Simulation summary

formula	symmetry	method	E_f [eV/atom]
GeAs2	Pbam	r2SCAN+rVV10	-0.06
NbGd3O4S3	Pna2_1	DFT (r2SCAN)	-2.95
barium iridium boride Ba7Ir12B12	R-3m	DFT (r2SCAN)	-0.60
Fe6Ge2Si	P-62m	DFT (r2SCAN)	-0.08
yttrium aluminum germanide Y3Al2Ge4	C2/m	DFT (r2SCAN)	-0.73
La5Si2Bi2	Cmce	r2SCAN+rVV10	-0.97
Mn-Pt-Cu compound MnPt4Cu	P2_1/m	DFT (r2SCAN)	-0.36
W2MoMn3B4	Amm2	DFT (r2SCAN)	-0.42
cobalt silicide Co3Si4	Pnma	DFT (r2SCAN)	-0.37
Cu2NiF9	C2	r2SCAN+U	-1.68
Ba2SrAs2O8	R-3m	DFT (r2SCAN)	-2.51
silver niobium molybdenum oxide AgNbMoO6	P-31c	DFT (r2SCAN)	-2.02
Pt-Al compound Pt8Al	I4/mmm	DFT (r2SCAN)	-0.34
thallium silver indium bromide TlAgInBr5	C2/c	r2SCAN+rVV10	-0.81
Au6Zn5Ga	Cmmm	DFT (r2SCAN)	-0.19
strontium copper chloride Sr2CuCl6	P2_1/c	r2SCAN+rVV10	-2.22